Simulation summary

Q: What does r2SCAN+rVV10 give for a dilute Cu solute in Hf3Te2 (I4/mmm) (remark: it replaces Hf; with a chemical potential of -0.29 eV for the replaced atom)?
A: The heat of solution from its element is 1.22 eV.

Task: estimate the r2SCAN with HSE06 band edges result for F on S's site in CdSbS2Cl (Pnma) (site 4c at 0.05 0.25 0.61, in the growth that favours it most) (remark: further charges may be stable).
Answer: formation energy with Fermi level in mid gap 0.36 eV

Q: What does DFT-r2SCAN give for the (110) surface of BiInTaO6 (P42nm) (ending in O over 2 O)?
A: The surface energy is 0.6 J/m2.

Q: What does DFT-HSE06 give for carbon replacing oxygen next to silicon replacing hafnium in monoclinic HfO2 (P21/c)?
A: The metastable transition level above valence band (0/-1) is 3.34 eV, the metastable transition level below conduction band (0/-1) is 2.35 eV, the metastable transition level above valence band (-1/-2) is 3.35 eV and the metastable transition level below conduction band (-1/-2) is 2.33 eV.

Task: estimate the r2SCAN with HSE06 band edges result for fluorine replacing oxygen in perovskite LaRhO3 (site 8d at 0.2 0.55 0.7) (remark: further charges may be stable).
Answer: unpaired electrons (charge +1) 0.00 and unpaired electrons (charge 0) 1

Task: estimate the DFT-HSE06 result for phosphorus replacing tellurium next to a hydrogen interstitial in zinc-blende CdTe (remark: shallow levels aren't counted).
Answer: only stable charge 0 e

Q: What does r2SCAN with HSE06 band edges give for In on Cd's site in CdZn4S5 (P3m1) (site 1a at 0 0 0) (remark: further charges may be stable)?
A: The unpaired electrons (charge +1) is 0.00 and the unpaired electrons (charge 0) is 1.

Task: estimate the DFT-r2SCAN result for the (111) surface plane of gamma′-Ni3Al (top layer Ni3Al, then Ni3Al).
Answer: surface energy 2.1 J/m2